Simulation summary

[ωB97M-V//r2SCAN+rVV10] (100)-oriented HfF4 surface, reaction Hf(SCH3)3* + F* + CH3SH(g) → Hf(SCH3)4* + HF(g) at a top Hf atom (originally bonded to 6 F), 1.52 nm^2 surface supercell (remark: not checked against measurements; a state may be metastable): reaction energy ΔE for taking up the ligand = 1.17 eV
[RPBE//r2SCAN+rVV10] F-terminated m-ZrO2(-111) (18.0 F nm⁻²), reaction Zr* + F* + Sn(acac)2(g) → Zr(acac)* + SnF(acac)(g) at a top Zr atom (originally bonded to 6 F; already out on the surface, 6.4 Å from its lattice site), rebuilt surface structure, A_cell = 1.33 nm² (remark: not checked against measurements; includes a rearrangement of the surface; the surface has many rebuilt forms, and lower ones may exist; the surface is metastable, as it has a lower form): reaction energy ΔE for taking up the ligand = -0.05 eV
[rev-vdW-DF2//r2SCAN+rVV10] 6-fold site of α-AlF3(01-12), reaction AlH* + F* + H2(g) → AlH2* + HF(g) at a top Al atom (originally bonded to 6 F), 1.92 nm^2 surface supercell (remark: not checked against measurements): reaction energy ΔE for taking up the ligand = 2.13 eV
[HSE06-D3(BJ)//r2SCAN+rVV10] β-ZrF4 (-111) facet, reaction ZrI3* + F* + SiI4(g) → ZrI4* + SiFI3(g) at a top Zr atom (originally bonded to 6 F), 1.80 nm^2 surface supercell (remark: not checked against measurements): reaction energy ΔE for taking up the ligand = 0.57 eV
[r2SCAN+rVV10] bare rutile TiO2(110), reaction Ti(Me2amd)* + H(Me2amd)(g) → Ti(Me2amd)2* + H* (on O) (Me2amd = N,N'-dimethylacetamidinate) at a top Ti atom (originally bonded to 5 O), 1.15 nm² cell (remark: not checked against measurements; a state may be metastable; crowded by its periodic images; sensitive to the slab's thickness): reaction energy ΔE for taking up the ligand = -0.33 eV
[rev-vdW-DF2//r2SCAN+rVV10] (111)-oriented CaF2 surface, reaction Ca(NMe2)* + F* + HNMe2(g) → Ca(NMe2)2* + HF(g) at a top Ca atom (originally bonded to 7 F), 1.52 nm^2 surface supercell (remark: not checked against measurements; a state may be metastable): reaction energy ΔE for taking up the ligand = 2.17 eV
[ωB97M-V//r2SCAN+rVV10] GaF3(01-12) with one added GaF3 unit, reaction Ga* + PMe3(g) → Ga(PMe3)* at the added Ga atom (originally bonded to 6 F), 2.01 nm² cell (remark: not checked against measurements; a state may be metastable): reaction energy ΔE for taking up the ligand = -1.96 eV
[HSE06-D3(BJ)//r2SCAN+rVV10] bare MgO(100), reaction MgCl2* + THF(g) → MgCl2(THF)* at a top Mg atom (originally bonded to 5 O), 1.41 nm² cell (remark: not checked against measurements; a state may be metastable): reaction energy ΔE for taking up the ligand = -1.20 eV
[rev-vdW-DF2//r2SCAN+rVV10] non-crystalline HfOF2, reaction Hf(C2H5)2* + F* + Zn(C2H5)2(g) → Hf(C2H5)3* + ZnF(C2H5)(g) at a top Hf atom (originally bonded to 6 F), 1.39 nm^2 surface supercell (remark: not checked against measurements; one site of one small amorphous model): reaction energy ΔE for taking up the ligand = 1.45 eV
[r2SCAN+rVV10] CuCl2(001), reaction Cu* + Cl* + iPrOH(g) → Cu(OiPr)* + HCl(g) at a top Cu atom (originally bonded to 4 Cl), 1.67 nm² cell (remark: not checked against measurements; a lower magnetic state may exist): reaction energy ΔE for taking up the ligand = 0.62 eV
[HSE06-D3(BJ)//r2SCAN+rVV10] BaF2(111), reaction Ba(C2H5)* + F* + C2H6(g) → Ba(C2H5)2* + HF(g) at a top Ba atom (originally bonded to 7 F), 1.48 nm² cell (remark: not checked against measurements): reaction energy ΔE for taking up the ligand = 3.09 eV
[RPBE//r2SCAN+rVV10] a-SiO2 carrying 1.4 free OH nm⁻², reaction Si(dmae)* + Hdmae(g) → Si(dmae)2* + H* (on O) (dmae = 2-dimethylaminoethoxide) at a top Si atom (originally bonded to 4 O), 1.45 nm^2 surface supercell (remark: not checked against measurements; a state may be metastable; another Si also takes a fifth neighbour, which the equation doesn't show; one patch of a glass that a learned potential made; the site is in a strained three-membered ring; the surface is metastable, as it has a lower form): reaction energy ΔE for taking up the ligand = 0.63 eV